Calculated properties

| Crystal | Space group | Case | Theory | Remark | Result |
|---|---|---|---|---|---|
| Pca2₁ HfO₂ with 6.25% La on cation sites and 3.12% H on anion sites | - | 0 GPa, one Hf₃₀La₂O₆₂H₂ quasirandom supercell, spatially uniform +P to −P switching, tetragonal pathway | r²SCAN+rVV10 | the tetragonal structure is distorted | mean travel of the anions relative to the cations 0.545 Å; effective charge of an anion over its travel -1.87 e |
| the aqueous cleavage of the Si-O bond of Si(OSiH3)F2-OSiH3 (a cluster model of SiO2) by HF2⁻ | - | 2 further explicit waters, etchant at 1 mol/L, associative path | PBE0-D3(BJ)/SMD//B3LYP-D4 | this method missed its lab check; the change with temperature is unreliable | log10 of the Eyring rate per bond in s⁻¹ (80 °C, 1 mol/L of etchant) 5.2 |
| gaseous Rh(dmae) | - | name: (2-dimethylaminoethoxo)rhodium | binary-encounter-Bethe (BEB) theory on G0W0 levels//ωB97X-D3(BJ) | not checked against measurements; a ground state's spin is unsure; spin-contaminated | total electron-impact ionization cross section at 50 eV 24.5 Å²; total electron-impact ionization cross section at 70 eV 25.6 Å²; total electron-impact ionization cross section at 100 eV 24.9 Å²; total electron-impact ionization cross section at 200 eV 20.0 Å²; total electron-impact ionization cross section at 500 eV 11.9 Å²; total electron-impact ionization cross section at 1000 eV 7.22 Å² |
| cubic Al₄Sb₃As | P4̄3m, No. 215 | Mnᵢ defect, alloy with ordered site occupancies | r²SCAN+rVV10 with HSE06 band edges | a lower state may be missing; such peaks were too low in GaN | emission peak if radiative (hole capture at charge +1) 0.72 eV |
| cubic Zn₄SeS₃ | P4̄3m, No. 215 | Sn(S) defect, alloy with ordered site occupancies | DD-RSH-CAM | - | emission width at 300 K (electron capture at charge +1) 0.42 eV |
| Ni(acac)2 adsorbed on Al-terminated Ni2Al3(10-11) | - | acac: acetylacetonate | r²SCAN+rVV10//rev-vdW-DF2 | the same calculation in rev-vdW-DF2 missed its lab check | adsorption energy (negative if bound) -5.71 eV; formation energy (against Ni(s), CH4(g), H2O(g) and H2(g)) 6.70 eV |
| zinc-blende InAs | - | vanadium incorporated on the indium sublattice, charge q = 0, 2S = 2, n_def = 1×10²⁰ cm⁻³ | HSE06 (partly with r²SCAN force constants) + T-matrix and Boltzmann transport | the same calculation in r2SCAN missed its lab check; leaves out scattering by the defect's spin or reorientation | lattice thermal conductivity at 300 K (with only the defect's mass change) 23.5 W/(m K); lattice thermal conductivity at 300 K (with only the defect's force-constant change) 22.6 W/(m K) |
| Si0.5Ge0.5(100)-(2×1), with one H on each dimer atom | - | C atom (in C6H18N3Sn; bonded to 3 H and N; one of 6 alike) of the adsorbed product of the step Si-H* + Sn(NMe2)4 → Si-Sn(NMe2)3* + HNMe2, coverage 0.82 per nm² | r²SCAN on r²SCAN+rVV10 geometries | one random arrangement of the alloy; the product may have lower forms | Bader charge of C (ground state) 0.37 e; Bader charge of C (with the core hole, counting its charge) -0.75 e; adsorbate's gain of Bader electrons with the core hole (which overstates the charge transfer) 0.25; range of the initial-state C 1s shifts over the like atoms (highest less lowest) 0.15 eV |
| hydroxylated beta-Ga₂O₃ (010) surface with 5.8 terminal and 5.8 bridging OH groups per square nanometre | - | reaction O-ZnCl* + H2O → O-Zn(OH)* + HCl (co-reactant's ligand exchange; following O-H* + ZnCl2 → O-ZnCl* + HCl; the grafted Zn is bonded to one O and two OH of the surface), 1.37 nm² supercell | r²SCAN+rVV10 | not checked against measurements; the reference surface relaxed to a lower form | adsorption energy before reaction (negative if bound) -0.88 eV; reaction energy (from the separated reactants to the separated products) 0.92 eV; reaction energy (from the separated reactants to the separated products, at the best site found) 0.74 eV; reaction energy (from the separated reactants to the adsorbed products, before desorption) 0.64 eV; desorption energy of the gaseous product 0.28 eV |
| the gas-phase reaction IrF2 → IrF + F | - | - | a collision-limit estimate on CCSD(T)//PBE0-D3(BJ) | not checked against measurements; spin-orbit coupling is treated only roughly; the program warned about an electronic state | log10 of an upper bound on the high-pressure rate constant in s⁻¹ (200 °C) -36.9; log10 of an upper bound on the high-pressure rate constant in s⁻¹ (300 °C) -27.6; log10 of an upper bound on the high-pressure rate constant in s⁻¹ (400 °C) -21.0 |
| rutile GeO₂ (P42/mnm) with a 6.25% Nb fraction on the Ge sublattice (2.2×10²¹ cm⁻³) | - | neutral dopants arranged periodically, fixed undoped r2SCAN cell, without spin-orbit interaction | r2SCAN meta-GGA | not checked against measurements | mean energy of the minority-spin Nb d level in the conduction band (above the valence band edge) 4.49 eV; bottom of the minority-spin Nb d level in the conduction band (above the valence band edge) 4.14 eV; top of the minority-spin Nb d level in the conduction band (above the valence band edge) 4.84 eV; filling of the minority-spin Nb d level in the conduction band 0.0 %; share on Nb of the minority-spin Nb d level in the conduction band 67 % |
| N₂O* → NO* + N* on Ir(111) precovered with 9.7 O/nm² | - | supercell area of 1.03 nm² | optB88-vdW//rev-vdW-DF2 | not checked against measurements; the layer rearranges into a higher form than its reference, and a lower one may exist; the search may have missed a lower arrangement of the layer | reaction energy (each species adsorbed separately) 0.80 eV |
| Sc at the Cu/α-Al₂O₃ coincidence phase boundary, (111) plane of Cu against the Al-terminated (0001) plane of α-Al₂O₃ | - | solute coverage 1 atom per 0.72 nm², 13:4 coincidence cell, 13.9° rotation, Al₂O₃ strained -4.2% and -4.2% | DFT (PBEsol) | the same calculation in r2SCAN missed its lab check; an idealized interface, with no sites tried inside the Al2O3; the cell's two interfaces act on each other across the thin layer; the fracture surfaces are metastable | Rice-Wang change in the work of separation per solute atom (negative if embrittling) (solute on the Cu fracture surface) 1.80 eV |
| shorted KNbO₃-based FeCAP (P4mm phase, (001) orientation) with Ir(001) electrodes | - | 16 cation layers, NbO₂ at the bottom and KO at the top, fcc Ir coherently strained to the film, ideal abrupt interfaces, single-domain, P ↑ spontaneously reversed from P ↓, layers numbered upward from the bottom | r²SCAN+rVV10 | not checked against measurements | density of states at the Fermi level in cation plane 1 0.22 per eV per cation; density of states at the Fermi level in cation plane 2 0.0033 per eV per cation; density of states at the Fermi level in cation plane 3 0.0052 per eV per cation; density of states at the Fermi level in cation plane 4 8.7e-05 per eV per cation; density of states at the Fermi level in cation plane 5 0.00044 per eV per cation; density of states at the Fermi level in cation plane 6 4.8e-06 per eV per cation |
| initially bare amorphous HfO2, then modified (added HCl: 0.8 per nm²) | - | recoil ejection of HfCl from the surface, kick along the outward normal to the group HfCl as a whole, which has 5 Hf-O bonds to the surface and whose Hf lies 2.21 Å below the highest atom, 1.19 nm² cell at 0 K, one trajectory after a recoil of 25.37 eV, the departing fragment being the kicked atoms with any ligands that hung on them, less any that have broken away | r²SCAN molecular dynamics | may be off, as the trajectory didn't conserve energy well; a learned potential made the glass | kinetic energy of the departing fragment along the normal (at 11.8 fs) 23.70 eV; kinetic energy of the departing fragment along the normal (at 22.3 fs) 20.69 eV; kinetic energy of the departing fragment along the normal (at 34.3 fs) 16.96 eV; kinetic energy of the departing fragment along the normal (at 47.8 fs) 13.25 eV; kinetic energy of the departing fragment along the normal (at 62.8 fs) 10.62 eV; kinetic energy of the departing fragment along the normal (at 80.8 fs) 8.04 eV |
| alpha-Al₂O₃ | R3̄c, No. 167 | La(Al)-Cuᵢ, charge +3, spin 1, about C1 symmetry, nucleus: Cu with 6 O at 1.87 to 1.93 Å and 1 Al at 2.27 Å, part of the defect and with the most spin | DD-PBE0 on HSE06 geometries | transition-metal guests' couplings missed their lab check; much of the isotropic part may be the PAW potential's error; the orbital term is left out, and may be large | isotropic ⁶³Cu hyperfine coupling a -320 MHz |
| (0001) face of beta-Si₃N₄ carrying 6.0 NH₂ sites and 6.0 NH sites per nm² | - | band of the umbrella of CH3 bonded to N (4 modes per cell) at the reacting site before the step N-Hf(NH2)(NMe2)2* + NH3 → N-Hf(NH2)2(NMe2)* + HNMe2 (earlier: Hf(NMe2)4 binds at N-H and loses NMe2 as HNMe2, then NH3 replaces the grafted group's NMe2 with NH2, releasing HNMe2), 1.5 nm² surface cell | r²SCAN+rVV10 | such values missed their lab check in r2SCAN+rVV10 | harmonic wavenumber (intensity-weighted mean) 1438 cm-1; harmonic wavenumber with D in place of H 1094 cm-1 |
| diamond cubic Si | - | Te(Si)-Fᵢ, charge 0, spin 1/2, about C3v symmetry, nucleus: Si with 1 F at 1.72 Å, 3 Si at 2.36 Å and 1 Te at 2.90 Å, 4.5 Å from the atom with the most spin | DD-PBE0 on HSE06 geometries | the cell is far too small for this state; sensitive to the k-mesh | net spin on the atom (in its Voronoi cell) 0.005 electrons |
| Si–Ge bond cleavage in Si(OH)₃-Ge(GeH₃)₃ (a cluster model of SiGe) by HF in aqueous solution | - | plus 3 explicit H2O, etchant conc. 1 M, proceeding associatively | LC-ωPBE-D3(BJ)/SMD//B3LYP-D4 | this method missed its lab check; the change with temperature is unreliable; ωB97M-V's barriers for Ge and SiGe are far above those from measured etch rates | log10 of the Eyring rate per bond in s⁻¹ (80 °C, 1 mol/L of etchant) 1.7 |
| interstitially incorporated Ir in amorphous Na₂Si₂O₅ | - | midgap Fermi level | r²SCAN+rVV10 on r²SCAN geometries | not checked against measurements; a learned potential made the glass | most stable charge state 2 e |
| amorphous Ga-Zn oxide (Ga:Zn = 1:2) | - | Zn atom (bonded to 4 O at 1.96 to 2.07 Å), defect-free, quenched sample 7 | LAK on r²SCAN geometries | such values missed their lab check; a learned potential made the glass | quadrupole coupling C_Q of ⁶⁷Zn 20.8 MHz |
| α-AlF3(01-12) at its sixfold site | - | reaction Al(acac)* + 2 F* → Al vacancy + AlF2(acac)(g) at a top Al atom (originally bonded to 6 F), 1.92 nm² cell | ωB97M-V//r²SCAN+rVV10 | not checked against measurements | desorption energy of the etch product 5.64 eV |
| Ge-Ge bond cleavage in Ge(GeH₃)(OH)₂-GeH₃ (a cluster model of germanium) by OH⁻ in aqueous solution | - | plus 4 explicit H2O, etchant conc. 1 M, proceeding associatively | PBE0-D3(BJ)/SMD//B3LYP-D4 | this method missed its lab check | Gibbs energy of the product complex relative to the separated reactants (25 °C) 10.5 kJ/mol |
| AlN(10-10), with one NH2 on each top Al and one H on each top N | - | reaction N-AlMeCl* + NH2 → N-AlMe(NH2)* + Cl (ligand's substitution by a radical; following N-H* + AlMe2Cl → N-AlMeCl* + CH4; the grafted Al is bonded to one N and one NH2 of the surface), 0.93 nm² cell | transition-state theory on rev-vdW-DF2//r²SCAN+rVV10 | not checked against measurements; the products lie above the transition state | log10 of the rate constant of crossing the barrier in s⁻¹ (from the adsorbed state, 300 °C) 5.6; log10 of the rate constant of crossing the barrier in s⁻¹ (from the adsorbed state, 400 °C) 6.2 |
| MgAl2O4 | Fd-3m | spinel structure, in tension along [110], other stresses relaxed | r2SCAN meta-GGA | - | true tensile stress (at 15% tensile strain) 24.6 GPa |
| monolayer MoS₂ with an areal density of 0.7 nm⁻² of O substituted on the S sublattice | - | recoil ejection of MoO from the surface, MoO incl. shared ligands, outward surface-normal kick, 5 Mo-S, 2 O-Mo surface bonds, Mo 1.63 Å below the top atom, 1.40 nm² cell, 0 K | r²SCAN molecular dynamics | not checked against measurements; it probably has to squeeze past another atom; the threshold for a recoil of one of its atoms alone could be quite different | threshold recoil energy 18.7 eV; ratio of the threshold recoil energy to the frozen-atom removal energy 1.23 |
| Co | P63/mmc | cleavage through a sheet of La on Co sites in the (0001) plane, 4.78 La per nm² or 1 per 4 primitive cells of the plane, neutral cell, cut between atomic planes 1.98 Å apart | DFT (PBEsol) | this method missed its lab check | change in the relaxed work of separation per La atom (its segregation energy from the crystal to the new surface, negative if it embrittles) -4.19 eV; relative change in the relaxed work of separation (from the pure crystal's) -63.4 % |
| SiH₃CH₃ on the Co/Si-terminated (100) surface of CoSi at an initial CH₃ coverage of 6.8 nm⁻² | - | supercell area of 1.17 nm² | rev-vdW-DF2 | - | shortest bond from adsorbate Si to surface Co 2.25 Å; shortest bond from adsorbate Si to surface Si 2.52 Å; shortest bond from adsorbate H to surface Co 1.52 Å; shortest bond from adsorbate H to surface Si 1.77 Å; C-H bond length within the adsorbate 1.10 Å; C-Si bond length within the adsorbate 1.88 Å |
| initially bare Al(110), then modified (added Br: 1.1 per nm²) | - | recoil ejection of AlBr from the surface, kick along the outward normal to the group AlBr as a whole, which has 7 Al-Al bonds to the surface and whose Al lies 2.32 Å below the highest atom, 0.90 nm² cell at 0 K, one trajectory after a recoil of 2.765 eV | r²SCAN molecular dynamics | - | magnetic moment within the AlBr's atomic spheres (at 23.44 fs) 0.00 μB; magnetic moment within the AlBr's atomic spheres (at 50.71 fs) 0.00 μB; magnetic moment within the AlBr's atomic spheres (at 81.88 fs) 0.00 μB; magnetic moment within the AlBr's atomic spheres (at 120.84 fs) 0.00 μB; magnetic moment within the AlBr's atomic spheres (at 171.48 fs) 0.00 μB |
| wurtzite GaN | P6₃mc, No. 186 | Si(Ga)-Va(Ga), M_tot = 2 μ_B at q = 0, M_tot = 1 μ_B at q = -1 | HSE06 hybrid DFT | the spin is unsure; other motions may carry the capture; the carrier moves to other atoms on the way, and a lower barrier may exist; the carrier changes its orbital on the way; such barriers missed their lab check, and real ones can be far lower | Marcus capture barrier (hole capture at charge -1) 0.41 eV |
| gas-phase reaction between MoF₅ and SiCl₃ yielding MoF₄ and SiCl₃F by abstraction | - | - | ωB97M-V//ωB97X-D3(BJ) | this method missed its lab check on transition metals' reaction enthalpies | reaction enthalpy at 298 K -267.6 kJ/mol; Gibbs energy of reaction at 100 °C and 1 bar -264.6 kJ/mol; Gibbs energy of reaction at 200 °C and 1 bar -263.6 kJ/mol; Gibbs energy of reaction at 300 °C and 1 bar -262.6 kJ/mol; Gibbs energy of reaction at 400 °C and 1 bar -261.5 kJ/mol |
| reaction of [Ca(C₂H₆O₇P₂)(H₂O)₅] with H₂O in water to give [Ca(C₂H₅O₇P₂)(H₂O)₆]⁻ and H⁺ | - | ligand, in any protonation state: 1-hydroxyethane-1,1-diphosphonate | ωB97M-V/SMD//B3LYP-D4 with no outer waters and a literature proton hydration energy | this method missed its lab check; the method's mean absolute error on like measurements is 4.1 log units | pKa at 25 °C 9.0; standard Gibbs energy of reaction at 25 °C 51.5 kJ/mol |